## low-density amorphous structure of InGaZnO$_{4}$ at 5.53 grams per cubic centimetre, O atom (bonded to 2 In and 2 Ga; 2.98 Å from the defect) at interstitial H (charge +1; as a hydroxyl; nearest metals Ga at 2.4 Å, Ga at 2.5 Å, In at 2.7 Å, Ga at 2.8 Å and In at 3.5 Å)
LAK on r2SCAN geometries results
remark: such values missed their lab check; a learned potential made the glass
¹⁷O C_Q: -2.90 MHz